Calculated properties

## YAgSn (P$\bar{6}$2m, #189), (10$\bar{1}$1) surface
DFT-r2SCAN results
surface energy per unit area: 1.17 J m⁻²

## half-Heusler TiPdSn
DFT-r2SCAN results
cell volume per atom: 19.6 Å³/atom

## MgHgSe$_{2}$ (P$\bar{4}$m2, #115)
r2SCAN+rVV10, without spin-orbit coupling, averaged at 300 K, over all directions results
mean hole effective mass m$_{h}$*: 0.85 m_0

## Rh2GaGe2 (P-3m1), (01-11) surface
DFT-r2SCAN results
surface energy per unit area: 1.01 J m⁻²

## Zn$_{3}$BeS$_{4}$ (I$\bar{4}$2m, #121), V$_{S}^{0}$ defect
DFT-r2SCAN results
total magnetic moment change ΔM upon vacancy formation: 0.00 μB

## AgSi$_{31}$B$_{16}$P$_{16}$ (C2, #5)
DFT-r2SCAN results
total magnetic moment per atom: 0.02 Bohr magnetons per atom

## Cu$_{3}$TaTe$_{4}$ (P$\bar{4}$3m, #215), temperature: 300, doping: 20
r2SCAN's bands with HSE06's correction to the gap (with spin-orbit coupling) results
calculated signed energy gap E$_{g}$ including SOC (negative for overlapping bands): 1.62 eV

## RbCu$_{2}$Sb$_{2}$ (I4/mmm, #139)
r2SCAN+rVV10 results
formation energy from the elements: -0.16 eV/atom

## Ta$_{3}$Os$_{2}$ (I4/mmm, #139)
DFT-r2SCAN results
total magnetic moment per atom: 0.00 Bohr magnetons per atom

## Cu$_{5}$Sn$_{2}$S$_{7}$ (C2, #5)
DFT-r2SCAN results
total magnetic moment per atom: 0.00 Bohr magnetons per atom

## Y$_{36}$TaW$_{5}$O$_{72}$ (P$\bar{1}$, #2)
DFT-r2SCAN results
calculated density: 5.88 g cm⁻³
energy relative to competing phases: 5 meV/atom
cohesive energy (E$_{coh}$): 7.15 eV/atom
DOS(E$_{F}$): 0.20 per eV per atom

## La$_{4}$Bi$_{2}$Te (I4/mmm, #139)
r2SCAN+rVV10 results
cell volume per atom: 34.6 Å³/atom